At the PBEsol on HSE06 geometries level, Ti_Hf-Al_Hf in m-HfO2 (charge 0, spin 1/2, about C1 symmetry, nucleus: Hf with 7 O at 2.04 to 2.26 Å, 3.65 Å from the atom with the most spin) (remark: a lower, rearranged state exists; the isotropic part lacks core polarization) shows an isotropic hyperfine coupling constant of ¹⁷⁷Hf of -2.90 MHz and a ¹⁷⁷Hf anisotropic hyperfine parameter b (A∥ = a + 2b) of -0.04 MHz.